[HSE06//r2SCAN+rVV10] AlN(0001) with a mixed termination of 75% Al–NH2 and 25% Al–NH3, after Br replaces 9.0 × 10¹⁴ NH2 per cm², reaction NH2(surface) + 1/2 Br2(g) → Br(surface) + 1/2 N2(g) + H2(g), in-plane supercell area: 1.00 nm2 (remark: not checked against measurements; a rebuilt layer, which a real surface needn't reach; the polar slab has an unscreened field): mean reaction energy (from zero up to this coverage) = 0.13 eV
[rev-vdW-DF2] pristine Au(111), ordered monolayer of the thiol C2H6S (R-SH → RS* + ½ H2, R = ethyl), packing density 3.92 molecules/nm², 2 per supercell (remark: this kind of calculation missed its lab check; without the metal adatoms that real thiolates bind; without the herringbone reconstruction): monolayer thickness (from the uncoated surface's top atom to the molecules', not counting H) = 3.9 Å
[rev-vdW-DF2] step in which adsorbed NH3 and adsorbed O react to give adsorbed NH2 and adsorbed OH on Cu(111) (remark: not checked against measurements): reaction energy (each species adsorbed separately) = -0.02 eV
[r2SCAN] amorphous In-Ga oxide (In:Ga = 1:1), In atom (bonded to 6 O at 2.02 to 2.61 Å), defect-free, quenched sample 3 (remark: such values missed their lab check, which had only other elements; a learned potential made the glass): quadrupole coupling C_Q of ¹¹⁵In = -320 MHz, field-gradient asymmetry η = 0.75